The band of the umbrella of CH3 bonded to Ga (2 modes per cell) at the reacting site after the step O-H* + GaMe3 → O-GaMe2* + CH4 on α-cristobalite SiO2(101) with 4.9 single silanols per nm² (1.6 nm² cell) was studied in GGA-PBEsol (remark: not checked against measurements; the product may have lower forms; rough, from few k-points), where its integrated IR absorption intensity per cell, summed over both in-plane polarisations equals 14 km/mol.
Within GGA-PBEsol, the band of the Si-H stretch of SiH2 bonded to two Si (the higher in wavenumber of 2 such; one mode per cell) at the reacting site before the step Cl* + H* → HCl(g) (with one atom from each of two neighbouring top atoms that aren't dimerised (SiH-Cl and SiH-H); each site atom also has an outer H) on (2×1) Si(001) with H termination everywhere else (cell covering 2.4 square nanometres) (remark: not checked against measurements; rough, from few k-points) is found to have an integrated IR absorption intensity per cell, summed over both in-plane polarisations of 4.3 km/mol.
Within r2SCAN+rVV10, the band of the bend of NH bonded to two Si (one mode per cell) at the reacting site after the step N-H* + SiMe3Cl → N-SiMe3* + HCl on (0001)-oriented β-Si$_{3}$N$_{4}$ with 6.0 NH$_{2}$ and 6.0 NH surface species per nm² (cell covering 1.5 square nanometres) (remark: not checked against measurements; the product may have lower forms) is found to have a surface-normal component of the infrared intensity per cell of 69 km/mol.